Simulation summary

Crystal; Space group; Case; Theory; Volume [Å³ per atom]
Ir₄P₄Te₃S; R3; under biaxial strain of -1.5% in the (0001) plane; r2SCAN+D3(BJ); 17.3
La₂NiCu; Amm2; -; HSE06 hybrid DFT; 24.6